## tetragonal CaRuO₃ (space group I4/mcm, No. 140)
DFT-r2SCAN results
remark: doubtful: it includes the strain energy of another functional's geometry
formation energy per atom: -2.05 eV atom⁻¹

## ordered Hf₀.₅Zr₀.₅Se₂, two-dimensional crystal, in-plane strain: +0.8%, biaxial
HSE06@PBE results
calculated smallest direct gap: 1.378 eV

## cubic Fe₃Ga (space group Fm3̄m, No. 225), cell parameters taken from Fe₃Si
DFT-PBEsol results
total magnetic moment per atom: 1.39 μ_B/atom

## cubic FeCoMn₂ (space group Fm3̄m, No. 225)
DFT-PBEsol results
unit cell dimension a: 5.578 Å
density ρ: 8.600 g cm⁻³
nearest-neighbor distance averaged over all atoms: 2.415 Å

## hexagonal YPbPI₂ (space group P6̄m2, No. 187)
PET-OMAD-S+D3(BJ) (machine-learned potential) results
remark: without LO-TO splitting
ω_max(Γ): 374 cm⁻¹

## orthorhombic tridymite (SiO₂) (space group C222₁, No. 20)
MACE-MPA-0 (machine-learned potential) results
formation energy per atom: -2.98 eV atom⁻¹
experiment: SiO2 (alpha, P3121): formation enthalpy -910.94 kJ/mol (298 K)

## trigonal InPO₄ (space group P3₁21, No. 152)
DFT-PBEsol results
remark: doubtful
directional harmonic mean hole mass ⟨1/m_h*⟩⁻¹: 3.999 m₀

## orthorhombic Fe₂RhPd₃Ni₂ (space group Pmmm, No. 47)
MACE-MPA-0 (machine-learned potential) results
formation energy per atom: -0.05 eV atom⁻¹

## SnZrSe₂Te₂, two-dimensional crystal, in-plane strain: +2.4%, biaxial
MS2 results
remark: doubtful
electronic density of states near the Fermi level (within about 0.2 eV): 0.186 states/eV per atom

## tetragonal Sr₂RuNbO₆ (space group I4/m, No. 87), +0.75% (001) biaxial strain
PBEsol+D3(BJ)-ATM results
atomic volume: 12.3 Å3/atom

## orthorhombic ordered Ge₀.₂₅Si₀.₇₅O₂ (space group Cmmm, No. 65), +1.6% (001) biaxial strain
GW (G₀W₀@PBE) results
calculated smallest direct gap: 6.390 eV

## tetragonal SnCdS₂ (space group P4/mmm, No. 123), +3% [100] uniaxial strain, lateral dimensions fixed
DFT-r2SCAN results
electronic density of states near the Fermi level (within about 0.2 eV): 0.154 states/eV per atom
average Fermi velocity: 6.834 10⁵ m/s
strain energy E_s: 5.784 meV atom⁻¹
applied uniaxial stress (σ > 0 for tension): 2.960 GPa

## rhombohedral Bi2Se3 (space group R-3m), +2% biaxial strain in the (0001) plane
PBE+D3(BJ) results
unit cell dimension a: 4.228 Å
unit-cell parameter c: 27.78 Å
density ρ: 7.585 g cm⁻³
nearest-neighbor distance averaged over all atoms: 2.922 Å
distance from bismuth to the closest atom in its first coordination shell: 2.882 Å
longest Bi–X distance (X = first-shell neighbor): 3.085 Å
experiment: unstrained Bi2Se3 (R-3m): density 7.51 g/cm³ (298 K); unstrained Bi2Se3 (Sb2Te3 type, R-3m): a = 4.14, c = 28.6 Å

## rhombohedral Pb₂SnTiO₆ (space group R3m, No. 160)
PBE+rVV10L results
directional harmonic mean hole mass ⟨1/m_h*⟩⁻¹: 0.880 m₀

## monoclinic TiTa₂NbC₄ (space group P2/m, No. 10), +0.75% (001) biaxial strain
DFT-r2SCAN results
longest Ta–X distance (X = first-shell neighbor): 2.237 Å
ε_⊥ (normal to the (001) plane): -0.474 %

## hexagonal WSnS₄ (space group P6̄m2, No. 187)
rev-vdW-DF2 results
minimum optical phonon frequency ω_min at the Γ point (imaginary modes negative): 30.68 cm⁻¹